Calculated properties

compound  space group  case  method  remark  result
hexagonal Y2Li2MgSn intermetallic  P-6m2  -  DFT-LDA  -  formation enthalpy -0.30 eV atom⁻¹
monoclinic FeCoB2 (iron cobalt boride)  P21/m  -  GGA-PBE  doubtful: it includes the strain energy of another functional's geometry  formation enthalpy -0.34 eV atom⁻¹
rhombohedral Cd1 Se1 Te1 Zn1  R3m  +1.2% biaxial strain in the (10-10) plane  Stillinger-Weber (force field)  -  lowest zone-centre optic mode frequency (negative when imaginary) 68.27 cm-1
orthorhombic VTaSi4 (vanadium tantalum silicide)  Amm2  -  SevenNet-l3i5 (machine-learned potential)  -  formation enthalpy -0.40 eV atom⁻¹
monoclinic Mg6SnZnSe8 (magnesium tin zinc selenide)  C2/m  -3% biaxial strain in the (001) plane, other dimensions held  GGA-PBE  doubtful: the gap is so narrow that the bands may be inverted  hole effective mass (harmonic mean over directions) 0.598 m₀
tetragonal LiMnSb2 (lithium manganese antimonide)  P4/nmm  -  PET-OMat-S (machine-learned potential)  without LO-TO splitting  highest optical phonon frequency at Γ 220 cm-1
MgZn3O4  I-42m  +2.4% biaxial strain in the (001) plane, other dimensions held  AM05  -  total energy per atom referenced to zero strain 12.13 meV atom⁻¹; mean in-plane normal stress in the tension-positive convention 6.210 GPa
trigonal Ta2VC3 (tantalum vanadium carbide)  P-3m1  -  PET-OMat-S (machine-learned potential)  -  single-crystal elastic constant C44 216.3 GPa
hexagonal Na2ZrWS4 (sodium zirconium tungsten sulfide)  P-6m2  +0.5% biaxial strain in the (11-20) plane  GGA-PBE  -  unit cell dimension a 3.530 Å; cell parameter along the c axis 14.21 Å; theoretical density 4.892 g/cm^3; average distance from each atom to its closest neighbor 2.596 Å; distance from zirconium to the closest atom in its first coordination shell 2.605 Å; maximum distance from Zr to its first-shell neighbors 2.611 Å
Mo1 S1 Se1  -  free-standing 2D crystal, +1% biaxial strain in its plane  rSCAN  -  calculated smallest direct gap 1.527 eV
orthorhombic BaPbTi2O6 (barium lead titanium oxide)  Pmm2  +1.5% biaxial strain in the (100) plane  HSE  -  calculated VBM–CBM gap 3.63 eV
alpha-hexaboron monoxide  -  +1.6% uniaxial strain along [1-100]  GGA-PBEsol  -  static dielectric constant κ 6.5